DFT results

Crystal  Symmetry  Case  Functional  Remark  Result  experimental value
NbWS2Se2  P-6m2  N substituting for Se, 12.5% N  GFN1-xTB (tight binding)  -  DOS near EF (about ±0.4 eV) 0.518 states/eV per atom  -
WVS₄  P6̄m2  Nb incorporated on the W sublattice, 1/4 substitution  PBE+D3(BJ)  -  DOS near EF (about ±0.4 eV) 0.404 states/eV per atom; spin polarization around the Fermi energy -18.60 %; net spin magnetic moment per cell 3.193 μB; maximum local spin moment 0.672 μB  -
Si4Ge3C  P-43m  -  GGA-PBE  -  DOS near EF (about ±0.4 eV) 0.093 states/eV per atom  -
CuAl₆  C2/m  neutral vacant Al site (next to 11 Al and 1 Cu), supercell of 28 atoms  LDA  -  DOS near EF (about ±0.4 eV) 0.387 states/eV per atom  -
TiTaGe₂Si₂  C2  In incorporated on the Si sublattice (10-fold site), with 25% indium  WC  -  DOS near EF (about ±0.4 eV) 0.303 states/eV per atom  -
CrTaO4  Cmmm  neutral Cr-on-Ta antisite, 24-atom cell  GGA-PBE  -  DOS near EF (about ±0.4 eV) 0.215 states/eV per atom; spin polarization around the Fermi energy 100 %; net spin magnetic moment per cell 13 μB; maximum local spin moment 2.796 μB  -
BaFe2Al9  P6/mmm  Au substituting for Fe, 25% Au  LDA  -  DOS near EF (about ±0.4 eV) 0.355 states/eV per atom  -
Au₃AgIn  P3m1  -  LAK  -  DOS near EF (about ±0.4 eV) 0.354 states/eV per atom  -
Ni₂Pt₂GeSi₃  Pm  -  optB88-vdW  -  DOS near EF (about ±0.4 eV) 0.316 states/eV per atom  -
hexagonal close-packed Ni  -  substitutional Pt impurity, with 6.25% platinum  GGA-PBEsol  -  DOS near EF (about ±0.4 eV) 1.650 states/eV per atom; spin polarization around the Fermi energy -66.16 %; net spin magnetic moment per cell 9.709 μB; maximum local spin moment 0.662 μB  -
PdNiAs  P31m  neutral vacant Pd site, supercell of 27 atoms  r²SCAN  -  DOS near EF (about ±0.4 eV) 0.546 states/eV per atom  -
CuAl₇  C2/m  -  GGA-PBEsol  -  DOS near EF (about ±0.4 eV) 0.376 states/eV per atom  -
Pd₃In₂PCl  R3m  -  GGA-PBE  -  DOS near EF (about ±0.4 eV) 0.399 states/eV per atom  -
Nb2RuWO8  P-1  -  rSCAN  -  DOS near EF (about ±0.4 eV) 0.631 states/eV per atom  -
NbTiSiGe  Pmmm  Ta incorporated on the Nb sublattice (site 1 of 2), with 25% tantalum  GGA-PBE  -  DOS near EF (about ±0.4 eV) 0.510 states/eV per atom  -
LiAgTa2Te6  C2/m  -  r2SCAN+SOC  -  DOS near EF (about ±0.4 eV) 0.190 states/eV per atom  -
CSi₅  P6̄m2  -  r²SCAN  -  DOS near EF (about ±0.4 eV) 0.104 states/eV per atom  -
GeSiCSn  R3m  -  TPSS  -  DOS near EF (about ±0.4 eV) 0.060 states/eV per atom  -
LaCu₂Ge₂  I4/mmm  neutral H in an interstitial position, supercell of 25 atoms  PBE+D3(BJ)  -  DOS near EF (about ±0.4 eV) 0.230 states/eV per atom  -
Na  Im3̄m  -  r²SCAN  -  DOS near EF (about ±0.4 eV) 0.453 states/eV per atom; arithmetic mean of the Voigt and Reuss shear moduli 2.86 GPa; aggregate Young's modulus Y (VRH) 7.63 GPa; elastic stiffness coefficient c11 8.71 GPa; elastic stiffness coefficient c12 7.15 GPa; elastic stiffness coefficient c44 6.28 GPa  shear modulus = 2.53 GPa, Young's modulus = 6.8 GPa (bcc), C11 = 7.3 GPa (cubic, single crystal, 298 K, adiabatic), C12 = 6.33 GPa (bcc), C44 = 4.2 GPa (300 K)
Ta₂NbC₃  Immm  -  revPBE  -  DOS near EF (about ±0.4 eV) 0.324 states/eV per atom  -
InSn  Pm3̄m  Ge incorporated on the In sublattice, 1/16 substitution  r²SCAN  doubtful  DOS near EF (about ±0.4 eV) 0.441 states/eV per atom  -
Co₂Ag  P3̄m1  Au incorporated on the Co sublattice, with 25% gold  RPBE  -  DOS near EF (about ±0.4 eV) 0.967 states/eV per atom; spin polarization around the Fermi energy -69.42 %; net spin magnetic moment per cell 5.351 μB; maximum local spin moment 1.887 μB  -
HfWN  P31m  -  LDA  -  DOS near EF (about ±0.4 eV) 0.315 states/eV per atom  -
WReO6  P4/mmm  neutral Re vacancy, 32-atom cell  GGA-PBE  doubtful  DOS near EF (about ±0.4 eV) 0.432 states/eV per atom  -
W3MoTe8  Pm  Bi substituting for Te (site 6 of 8), 6.25% Bi  PBE+D3(BJ)  -  DOS near EF (about ±0.4 eV) 0.324 states/eV per atom  -
Mo2Re2SeS7  -  sheet  GGA-PBEsol  -  DOS near EF (about ±0.4 eV) 0.328 states/eV per atom; enthalpy of mixing from the two-dimensional end members MoReS₄ and MoReSe₄ of the same structure type -5.591 meV per atom  -
TaNb₂N₃  P6̄m2  -  RPBE  -  DOS near EF (about ±0.4 eV) 0.103 states/eV per atom  -
TaWMoP₃  P3m1  -  SCAN  -  DOS near EF (about ±0.4 eV) 0.383 states/eV per atom  -
C15 HfFe₂  Fd3̄m  Zr incorporated on the Hf sublattice, with 25% zirconium  revPBE  -  DOS near EF (about ±0.4 eV) 0.786 states/eV per atom; spin polarization around the Fermi energy -9.34 %; net spin magnetic moment per cell 12.74 μB; maximum local spin moment 1.938 μB  -
bcc Ta  -  -  GGA-PBE  -  DOS near EF (about ±0.4 eV) 1.249 states/eV per atom  -
SiSn  R3m  Ga substituting for Si (site 5 of 5), 20% Ga  GGA-PBE  -  DOS near EF (about ±0.4 eV) 0.249 states/eV per atom  -